compound & space group & system & theory & remark & result \\
\hline
trigonal Mg$_{3}$Y$_{3}$Ag$_{2}$Zn & P31m & - & AM05 & - & electronic DOS in a window of about ±0.4 eV centered on the Fermi energy 0.787 states/eV per atom \\
orthorhombic SrY$_{2}$O$_{4}$ & Cmcm & substitutional barium impurity at the strontium site ($\mathrm{Ba_{Sr}}$), 1 in every 4 substituted & r²SCAN & - & ΔE$_{sub}$ 0.48 eV \\
tetragonal CaAg$_{2}$Ge$_{2}$ & I4/mmm & (100) face, 8.6 Å thick & DFT-LDA & doubtful: it includes the strain energy of another functional's geometry & surface energy per unit area 1.08 J m-2 \\
Mg2ScPd2 & P-3m1 & (0001) surface, 11.0 Å film & TM & doubtful: it includes the strain energy of another functional's geometry & surface energy per unit area 0.93 J m-2 \\
Ga2Al5P7 & Imm2 & - & DD-r2SCANH & - & theoretical maximum gap around the Fermi energy 2.453 eV; theoretical energy of the lowest unoccupied state relative to the highest occupied state 2.453 eV \\
tetragonal Sr$_{2}$SbBr & I4$_{1}$/amd & (110) face, 9.2 Å thick & GGA-PBEsol & - & theoretical E$_{g}$ (direct) 0.924 eV \\
tetragonal Sc$_{3}$Pt$_{2}$In & P4/mmm & (101) face, 12.6 Å thick & SG4 & doubtful: it includes the strain energy of another functional's geometry & surface energy per unit area 1.65 J m-2 \\
CaFe$_{2}$SiP & - & (100)-oriented film, thickness ~8 Å, Sr replacing the outermost Ca atoms & GGA-PBEsol & - & mean nearest-neighbour distance 2.358 Å; vertical distance between the top and bottom atoms 6.409 Å; substituent–host nearest-neighbor distance in the film 3.178 Å \\
rhombohedral Sr$_{2}$CaNi$_{9}$ & R3m & - & GGA-PBEsol & doubtful & total magnetic moment per atom 0.19 μB per atom \\
hexagonal Si$_{3}$C & P$\bar{6}$m2 & - & r²SCAN & - & ΔH$_{f}$ 0.42 eV atom⁻¹ \\
tetragonal KNaSmNbO$_{5}$ & P4/nmm & neutral sodium antisite on the potassium site ($\mathrm{Na_{K}}$), 36-site supercell & GGA-PBEsol & - & cell spin magnetic moment 20 μB; largest single-site spin moment (m$_{max}$) 4.993 μB \\
Zr$_{8}$NO$_{2}$ & - & (10$\bar{1}$0)-oriented film, thickness: approx. 12 Å, indexing: ordered cell, substitution: Se for outermost O & HSEsol & - & theoretical band gap 0.00 eV \\
trigonal YPd$_{2}$ZnGa$_{2}$ & P$\bar{3}$m1 & (11$\bar{2}$0) face, 8.5 Å thick & rev-vdW-DF2 & - & work function 4.35 eV \\
tetragonal PoGa$_{2}$Se$_{4}$ & I4/m & - & r²SCAN & - & V/N 27.6 A^3/atom \\
γ-MoC & P-6m2 & Mg substituting for Mo, 1 in 18 & r2SCAN+rVV10 & - & electronic DOS in a window of about ±0.4 eV centered on the Fermi energy 0.302 states/eV per atom \\
tetragonal Mg$_{5}$LaY$_{2}$ & I4/mmm & neutral interstitial boron atom ($\mathrm{B_{i}}$), 40-site supercell & rMS-RPBEl & - & electronic DOS in a window of about ±0.4 eV centered on the Fermi energy 0.696 states/eV per atom \\
hexagonal ScPdGa & P$\bar{6}$2m & - & r²SCAN & - & V/N 17.2 A^3/atom \\
rhombohedral In$_{2}$Al$_{5}$P$_{4}$As$_{3}$ & R3m & neutral indium vacancy ($\mathrm{V_{In}}$) (site 2 of 2), 42-site supercell & r2SCAN+rVV10 & - & largest single-site spin moment (m$_{max}$) 0.439 μB \\
Ba2SrZn & P4mm & (110) surface, 11.4 Å film & GGA-PBEsol & - & electronic DOS in a window of about ±0.2 eV centered on the Fermi energy 1.307 states/eV per atom \\
Zr3Au2In & P4/mmm & - & HSE03 & - & electronic DOS in a window of about ±0.4 eV centered on the Fermi energy 0.783 states/eV per atom \\
trigonal Ti$_{6}$NO & P$\bar{3}$1c & (10$\bar{1}$0) face, 8.9 Å thick & DFT-LDA & doubtful: it includes the strain energy of another functional's geometry & surface energy per unit area 2.45 J m-2 \\
rhombohedral CaMnC$_{2}$O$_{6}$ & R$\bar{3}$ & substitutional iron impurity at the manganese site ($\mathrm{Fe_{Mn}}$), 1 in every 4 substituted & BEEF-vdW & - & cell spin magnetic moment 19 μB; largest single-site spin moment (m$_{max}$) 4.537 μB \\
monoclinic WNb5CN5 & Cm & Vac_Nb^{0} (site 1 of 5), 36-atom supercell, elemental reference states & r²SCAN & - & energy of formation 2.78 eV \\
layered perovskite Sr$_{2}$RuO$_{4}$ & - & (100) face, 5.7 Å thick & r²SCAN & - & work function 3.37 eV \\
monoclinic Zr$_{4}$Pt$_{2}$NiPd & Pm & - & HSE & - & ΔH$_{f}$ -0.94 eV atom⁻¹ \\
monoclinic ordered ZnSe$_{0.5}$Te$_{0.5}$ & Cm & (010) face, 6.2 Å thick & SG4 & - & valence band maximum below the vacuum level 5.34 eV \\
PtPd$_{3}$Ag$_{2}$ & - & (001)-oriented film, ~8 Å thick, indexed on the ordered crystal's axes & r²SCAN & - & electronic DOS in a window of about ±0.2 eV centered on the Fermi energy 1.009 states/eV per atom \\
Sc6ReO12 & R-3 & neutral Sc vacancy, 38-atom cell & rMS-RPBEl & - & cell spin magnetic moment 1 μB; largest single-site spin moment (m$_{max}$) 0.583 μB \\
monoclinic Pb$_{4}$Cd$_{2}$SnTe$_{7}$ & Cm & substitutional gallium impurity at the lead site ($\mathrm{Ga_{Pb}}$) (site 2 of 4), 1 in every 12 substituted & GGA-PBEsol & - & a-axis length 7.689 Å; unit cell dimension b 4.433 Å; unit-cell parameter c 25.37 Å; average bond length at the dopant site (6 nearest neighbors) 3.016 Å; relative variation of the volume per atom -1.408 % \\
tetragonal YPd$_{5}$Sn & P4/mmm & neutral palladium antisite on the tin site ($\mathrm{Pd_{Sn}}$), 28-site supercell & mBEEF & - & electronic DOS in a window of about ±0.4 eV centered on the Fermi energy 0.468 states/eV per atom \\
tetragonal Pt$_{4}$NiAg & P4/mmm & - & GGA-PBEsol & - & total magnetic moment per atom 0.23 μB per atom \\
orthorhombic Mn$_{3}$Al$_{3}$SiGe$_{2}$ & Fmm2 & - & HSE & doubtful: it includes the strain energy of another functional's geometry & alloy formation enthalpy from the I4mm parent compounds MnAlSi and MnAlGe 8.011 meV atom⁻¹ \\